Calculated properties

With revPBE+D3(BJ), we obtain for ordered InSb₀.₇₅P₀.₂₅ (P4̄3m, #215) (remark: doubtful) a vt (polycrystal) of 1.735 km/s and an elastic-constant Debye temperature TD of 182.0 K.